Simulation summary

| crystal | space group | system | method | mean NN distance [Å] | geometric slab thickness excluding atomic radii [Å] | minimum atomic pair distance r_min [Å] |
|---|---|---|---|---|---|---|
| monoclinic Zr4CN3 (010) | C2/m | 4.9 Å thin film | DFT (PBEsol) | 2.216 | 3.317 | 2.186 |
| hexagonal close-packed yttrium (11-20) | - | 5.4 Å thin film | DFT (PBEsol) | 3.362 | 3.423 | 3.362 |